Simulation summary

- ZrOSe (P4/nmm): r2SCAN with independent particles and r2SCAN's gap, where absorption reaches 1 per μm absorption onset (α = 1 μm⁻¹) 1.53 eV
- TiCdCs₂Se₄ (Fddd): r2SCAN with independent particles and HSE06's gap, where absorption reaches 1 per μm absorption onset (α = 1 μm⁻¹) 3.31 eV
- CsGeI3 (R3m): r2SCAN+rVV10 with independent particles and HSE06's gap, where absorption reaches 1 per μm absorption onset (α = 1 μm⁻¹) 1.19 eV
- CdCaO₂ (I4₁/amd): r2SCAN with independent particles and HSE06's gap, where absorption reaches 1 per μm (remark: by direct transitions alone, 1.01 eV above the indirect gap) absorption onset (α = 1 μm⁻¹) 3.54 eV
- SnO (Pmc2₁), gap: HSE06, wavelength: 589, thickness: 500: r2SCAN with independent particles and HSE06's gap, where absorption reaches 1 per μm (remark: by direct transitions alone, 0.60 eV above the indirect gap) absorption onset (α = 1 μm⁻¹) 2.10 eV
- SrK₆O₄ (P4̄3m): r2SCAN with independent particles and HSE06's gap, where absorption reaches 1 per μm (remark: 0.67 eV above the gap) absorption onset (α = 1 μm⁻¹) 3.73 eV
- SnCaSiS₄ (Pnma), gap: HSE06, wavelength: 589, thickness: 500: r2SCAN with independent particles and HSE06's gap, where absorption reaches 1 per μm (remark: by direct transitions alone, 0.19 eV above the indirect gap) absorption onset (α = 1 μm⁻¹) 3.41 eV
- defect chalcopyrite ZnGa2Se4 (I-4), gap: HSE06, wavelength: 2000, thickness: 500: r2SCAN+rVV10 with independent particles and HSE06's gap, where absorption reaches 1 per μm absorption onset (α = 1 μm⁻¹) 2.61 eV
- CsGeBr3 (P4mm): r2SCAN+rVV10 with independent particles and r2SCAN+rVV10's gap, where absorption reaches 1 per μm absorption onset (α = 1 μm⁻¹) 0.80 eV